a-SiO2 (4.1 OH/nm²), bis(ethylcyclopentadienyl)ruthenium adsorbed on a full inhibitor layer of dichlorodimethylsilane (bound by SiMe2Cl2 + H* → SiC2H6Cl* + HCl; 2.8 per nm²), 1.45 nm² cell; rev-vdW-DF2//r²SCAN+rVV10 (remark: not checked against measurements; one patch of a glass that a learned potential made; the slab has a lower form); molecular adsorption energy (negative if bound): -0.56 eV